DFT results

Crystal & Method & Calculated smallest direct gap [eV] & experiment \\
\hline
chalcopyrite zinc tin phosphide & PBE0@PBE & 2.308 & band gap = 1.45 eV (298 K) \\